Formula & Symmetry & Functional & Result \\
\hline
Rb2TmInI6 & R-3, rhombohedral & r2SCAN+rVV10 shifted to the HSE06 gap & refractive index in the long-wavelength limit 2.02; ion-clamped dielectric constant 4.06; n at 589 nm 2.12; zero-frequency electronic birefringence Δn(0) 0.053; birefringence Δn at 589 nm 0.062; νd 12 \\
TlSmTe2 & R-3m, rhombohedral & r2SCAN+rVV10 shifted to the HSE06 gap & refractive index in the long-wavelength limit 2.99; ion-clamped dielectric constant 8.96; n at 589 nm 3.50; zero-frequency electronic birefringence Δn(0) 0.038; birefringence Δn at 589 nm 0.033; direct optical absorption onset E_onset at 1 μm⁻¹ 2.28 eV \\
Bi17W3O33 & P1, triclinic & r2SCAN+U shifted to the HSE06 gap & refractive index in the long-wavelength limit 2.58; ion-clamped dielectric constant 6.63; n at 589 nm 2.55; zero-frequency electronic birefringence Δn(0) 0.240; birefringence Δn at 589 nm 0.334; direct optical absorption onset E_onset at 1 μm⁻¹ 1.54 eV \\
C17H10F4N2 & P-1, triclinic & r2SCAN+rVV10 shifted to the HSE06 gap & refractive index in the long-wavelength limit 1.94; ion-clamped dielectric constant 3.76; n at 589 nm 2.09; zero-frequency electronic birefringence Δn(0) 0.787; birefringence Δn at 589 nm 1.032; direct optical absorption onset E_onset at 1 μm⁻¹ 2.92 eV \\
C3H4BN2Cl3 & P-1, triclinic & r2SCAN+rVV10 shifted to the HSE06 gap & refractive index in the long-wavelength limit 1.71; ion-clamped dielectric constant 2.92; n at 589 nm 1.73; zero-frequency electronic birefringence Δn(0) 0.159; birefringence Δn at 589 nm 0.171; νd 43 \\
Mn7(PO4)6 & P-1 & r2SCAN+U shifted to the HSE06 gap & refractive index in the long-wavelength limit 1.87; ion-clamped dielectric constant 3.51; n at 589 nm 2.12; zero-frequency electronic birefringence Δn(0) 0.229; birefringence Δn at 589 nm 0.622; direct optical absorption onset E_onset at 1 μm⁻¹ 2.04 eV \\
RbEr2Cu3Se5 & Cmcm, orthorhombic & r2SCAN shifted to the HSE06 gap & refractive index in the long-wavelength limit 2.69; ion-clamped dielectric constant 7.25; n at 589 nm 3.01; zero-frequency electronic birefringence Δn(0) 0.130; birefringence Δn at 589 nm 0.193; direct optical absorption onset E_onset at 1 μm⁻¹ 2.42 eV \\
Li2NiO3 & C2/m & r2SCAN+U shifted to the HSE06 gap & refractive index in the long-wavelength limit 2.53; ion-clamped dielectric constant 6.40; n at 589 nm 2.77; zero-frequency electronic birefringence Δn(0) 0.229; birefringence Δn at 589 nm 0.297; νd 7.8 \\
K2FeGeTe4 & I-42m, tetragonal & r2SCAN+rVV10 shifted to the HSE06 gap & refractive index in the long-wavelength limit 2.85; ion-clamped dielectric constant 8.13; n at 589 nm 2.72; zero-frequency electronic birefringence Δn(0) 1.007; birefringence Δn at 589 nm 0.288; direct optical absorption onset E_onset at 1 μm⁻¹ 1.50 eV \\
Ba3NF3 & P21/m, monoclinic & r2SCAN shifted to the HSE06 gap & refractive index in the long-wavelength limit 1.91; ion-clamped dielectric constant 3.64; n at 589 nm 2.03; zero-frequency electronic birefringence Δn(0) 0.034; birefringence Δn at 589 nm 0.050; direct optical absorption onset E_onset at 1 μm⁻¹ 2.64 eV \\
Rb2CaBe2Se4 & C2/m, monoclinic & r2SCAN+rVV10 shifted to the HSE06 gap & refractive index in the long-wavelength limit 2.13; ion-clamped dielectric constant 4.54; n at 589 nm 2.21; zero-frequency electronic birefringence Δn(0) 0.036; birefringence Δn at 589 nm 0.043; νd 19 \\
CoP2O6 & C2/c & r2SCAN+U shifted to the HSE06 gap & refractive index in the long-wavelength limit 1.66; ion-clamped dielectric constant 2.76; n at 589 nm 1.67; zero-frequency electronic birefringence Δn(0) 0.042; birefringence Δn at 589 nm 0.044; νd 69 \\
Ag2MgSnSe4 & I-4, tetragonal & r2SCAN+rVV10 shifted to the HSE06 gap & refractive index in the long-wavelength limit 2.63; ion-clamped dielectric constant 6.93; n at 589 nm 2.96; zero-frequency electronic birefringence Δn(0) 0.014; birefringence Δn at 589 nm 0.101; direct optical absorption onset E_onset at 1 μm⁻¹ 1.44 eV \\
C12H8Ca2O6 & P21/c, monoclinic & r2SCAN+rVV10 shifted to the HSE06 gap & refractive index in the long-wavelength limit 1.88; ion-clamped dielectric constant 3.52; n at 589 nm 1.96; zero-frequency electronic birefringence Δn(0) 0.471; birefringence Δn at 589 nm 0.588; νd 12 \\
Cs2Ag2CdCl6 & R-3m, rhombohedral & r2SCAN+rVV10 shifted to the HSE06 gap & refractive index in the long-wavelength limit 1.78; ion-clamped dielectric constant 3.19; n at 589 nm 1.83; zero-frequency electronic birefringence Δn(0) 0.041; birefringence Δn at 589 nm 0.052; νd 25 \\
LiAg4F5 & I4, tetragonal & r2SCAN shifted to the HSE06 gap & refractive index in the long-wavelength limit 2.01; ion-clamped dielectric constant 4.06; n at 589 nm 2.18; zero-frequency electronic birefringence Δn(0) 0.034; birefringence Δn at 589 nm 0.112; direct optical absorption onset E_onset at 1 μm⁻¹ 1.81 eV \\